| compound | symmetry | theory | smallest principal plasma frequency [eV] | ħω_p (largest principal component) [eV] | Drude plasma frequency for E ∥ a [eV] | plasma frequency for light polarized along b [eV] | intraband plasma frequency for c-axis polarisation [eV] | rms Fermi velocity [10⁵ m/s] |
|---|---|---|---|---|---|---|---|---|
| K5BaNb6O18 | P-3m1 | DFT (r2SCAN) | 1.93 | 2.31 | 2.31 | 2.31 | 1.93 | 3.81 |
| rock-salt thorium mononitride | - | DFT (r2SCAN) | 6.70 | 6.70 | 6.70 | 6.70 | 6.70 | 7.54 |
| Sc2Pt3Si2 | Pbam | DFT (r2SCAN) | 1.15 | 2.40 | 1.15 | 1.89 | 2.40 | 3.59 |